Simulation summary

Calculations on Mg$_2$Mn$_3$O$_8$ (C2/m) (temperature: 300 K) with r2SCAN+U yield a median group velocity v$_g$ of the heat carriers in the most thermally resistive direction of 4.2 km s⁻¹ and a median phonon lifetime (heat-carrying modes, minimum-κ direction) of 10 ps. With r²SCAN, we obtain for potassium trivanadate (P2$_1$/m) (temperature: 300 K) a v$_{median}$ of heat carriers along the axis of largest κ of 2.5 km s⁻¹ and a median relaxation time τ of the heat carriers in the direction of maximum thermal conductivity of 5.4 ps.